Calculated properties

With a learned potential, harmonic, on a structure that the potential relaxed and DFT didn't, we obtain for MoTeO6 (space group R-3, rhombohedral) a lowest Γ-point optical phonon frequency from a machine-learned potential (negative if imaginary) of 123 cm⁻¹, a ML-potential frequency of the top Gamma-point phonon excluding the LO shift of 954 cm⁻¹, a minimum phonon frequency over cell-doubling q-points with a machine-learned interatomic potential (negative values denote imaginary frequencies) of 54 cm⁻¹, a largest imaginary phonon frequency from a machine-learning potential (given as negative, 0 if none) of 0 cm⁻¹, a MLIP maximum phonon frequency of 964 cm⁻¹ and an average phonon frequency from a machine-learning interatomic potential of 408 cm⁻¹. Calculations on NaTe (space group Cmcm) with r2SCAN+rVV10 yield a frequency of the softest optical mode at the Brillouin-zone center of -38 cm⁻¹ and a wavenumber of the highest vibrational mode at the Brillouin zone center with TO–LO splitting of 221 cm⁻¹. Calculations on LiCa4B3N6 (space group Im-3m, cubic) with HSE06 yield a magnetic moment of 0.00 Bohr magnetons per atom. With r²SCAN, we obtain for layered perovskite Sr2MoO4 a largest site-resolved magnetic moment of 0.85 μB, a μ0M of 0.00 T, an absolute spin polarisation at the Fermi level of 0.0 % and an energy change from FM to the most stable non-FM ordering of -72 meV per magnetic atom. Calculations on Li5SbO5 (space group C2/m, monoclinic) with r2SCAN+rVV10 yield a magnetic moment of 0.00 Bohr magnetons per atom. Calculations on Li2Be2O3 (space group C2/m, monoclinic) with r²SCAN yield an εs of 9.2. With PBE, we obtain for Rb2Sn2Te3 (space group I213) a CBM effective mass of 0.89 m₀. With r²SCAN, we obtain for T2-MgAl2C2 (space group P-3m1) an electronic dielectric permittivity εel (r2SCAN meta-GGA) of 7.27. Calculations on LiSc2Cd4Al (space group P4/mmm, tetragonal) with r²SCAN yield a bulk resistivity at room temperature of 16.1 μΩ·cm. With r²SCAN, we obtain for Sn8P7S (space group Fm-3m, cubic) a magnetic moment of 0.00 Bohr magnetons per atom. Calculations on CsB3H8 (space group Cmc21) with HSE06 yield a theoretical electronic band gap of 7.27 eV. With BEEF-vdW, we obtain for Li15Cu8Si6 (space group P-3) a magnetic moment of 0.00 Bohr magnetons per atom.